When Li4CuPu3S8 in R-3m, #166 is calculated with r2SCAN, the first-neighbor distance r(Cu–S) is 2.63 Å, the first-neighbor distance r(Li–S) is 2.67 Å and the first-neighbor distance r(Pu–S) is 2.71 Å.
When CuAu-type NiPt is calculated with r2SCAN, the avg. Bader vol. (Ni) is 9.9 Å3 and the avg. Bader vol. (Pt) is 16.4 Å3.
When Pd12CuGa3 in P4/mmm is calculated with r2SCAN, the first-neighbor distance r(Pd–Cu) is 2.71 Å, the first-neighbor distance r(Pd–Ga) is 2.71 Å and the first-neighbor distance r(Pd–Pd) is 2.71 Å.
We ran r2SCAN on Zr3Ir4 in R-3, #148 and found that its electronic DOS at the Fermi energy is 0.65 per eV per atom.
We ran r2SCAN on LaAgAu4 in F-43m, #216 and found that its electronic DOS at the Fermi energy is 0.51 per eV per atom.
We ran r2SCAN on Rb3Na4Au4 in Immm and found that its wavelength of the reflectance dip is 400 nm and its reflectivity at the dip is 11 %.
When NbPd2Au in Pm is calculated with r2SCAN, the imaginary part of the dielectric constant due to interband transitions at 3 eV is 24 and the imaginary part of the dielectric constant due to interband transitions at 5 eV is 8.0.
When La2Rh4Sb3 in Cmce, #64 is calculated with r2SCAN, the (ρλ)_max (worst transport axis) is 33.2 ×10⁻¹⁶ Ω m².
We ran r2SCAN on PbVTeO6 in P-31c and found that its distance to the convex hull is 27 meV/atom, its cohesive energy is 4.68 eV per atom, its calculated density is 6.43 g/cm3 and its ΔEf with SOC is -1.654 eV per atom.
We ran r2SCAN+U on NaSrPuCl6 in P-31c, #163 and found that its per-atom electron population of the occupied Pu(6d) states is 1.8, its per-atom electron population of the occupied Pu(5f) states is 5.2, its VBM-referenced center of mass of the occupied Pu 5f partial DOS is -0.54 eV, its per-atom electron population of the occupied Cl(3p) states is 5.6 and its VBM-referenced center of mass of the occupied Cl 3p partial DOS is -2.67 eV.
When Y2RhPtGa4 in Amm2 is calculated with r2SCAN, the real part of the relative permittivity at 633 nm is -0.83 and the Im(ε) at 633 nm is 21.
When CrPt5Sb in P4/mmm is calculated with r2SCAN, the perceptual lightness L* is 84, the color coordinate a* is -1, the yellowness (b*) is 0.00 and the CIE 1976 a,b chroma is 1.
We ran r2SCAN+SOC on CdOH in C2/m and found that its r2SCAN+SOC band gap is 0.73 eV.
We ran r2SCAN on TiTa3Ru4 in Pmmm and found that its real part of the relative permittivity at 633 nm is 13 and its Im(ε) at 633 nm is 18.
When SrVTeO6 in P-31c, #163 is calculated with HSE06, the largest magnitude of the magnetisation integrated over one V-centred atomic sphere is 0.80 Bohr magnetons.
When Ca3CuAl3Ge2 in P-62m, #189 is calculated with r2SCAN, the formation energy per atom is -0.53 eV per atom.
When K2Cd3Te4 in Pnma, #62 is calculated with r2SCAN+rVV10, the hole effective mass along a is 1.1 m0, the c-axis hole effective mass is 1.7 m0 and the mh* (∥ b) is 1.7 m0.
We ran r2SCAN+rVV10 on C13H15CuN3O5 in Pc, #7 and found that its B/G ratio is 2.31, its longitudinal sound velocity is 3.90 km s⁻¹, its shear-wave speed cs is 2.04 km s⁻¹, its Debye sound velocity vD is 2.29 km s⁻¹, its TD is 322 K and its κ_min is 1.0 W/m·K.
We ran r2SCAN on Rb3GdSi2O7 in P63/mmc, #194 and found that its site-projected magnetic moment of Gd is 6.87 Bohr magnetons.
When FrCeCdSe3 in Cmcm, #63 is calculated with r2SCAN+rVV10, the calculated smallest direct gap is 1.09 eV and the calculated Eg (with SOC) is 1.04 eV.
We ran r2SCAN on ZrTi2Ni9 in R-3m, #166 and found that its bare conduction-electron plasma energy Ep is 2.00 eV, its minimum principal-axis bare plasma energy ħω_p,min is 1.88 eV, its lowest plasmon excitation energy is 15.12 eV, its solar absorptance αs (opaque) is 37 %, its fraction of daylight transmitted by a 10-nm-thick film is 9 % and its hyperbolic bandwidth is 0.00 eV.
We ran r2SCAN on Co3As in Cmcm and found that its mean Bader charge on cobalt atoms is 0.18 e and its mean Bader charge on arsenic atoms is -0.53 e.
We ran r2SCAN on Au7P10I in P-62m, #189 and found that its zz component of the I electric-field-gradient tensor in its principal axis system is 14.1 ×10²¹ V/m², its ηQ(I) is 0.00, its absolute value of eQV_zz/h at the iodine nucleus is 235 MHz and its position of the highest-frequency peak in the iodine NQR spectrum is 70.5 MHz.
When Sc2Cu4Zn5 in Fmmm, #69 is calculated with r2SCAN, the bare conduction-electron plasma energy Ep is 3.37 eV, the minimum principal-axis bare plasma energy ħω_p,min is 3.11 eV, the lowest plasmon excitation energy is 12.37 eV, the Q_LSP (−ε′/ε″) at 633 nm is 0.55, the solar absorptance αs (opaque) is 36 % and the fraction of daylight transmitted by a 10-nm-thick film is 28 %.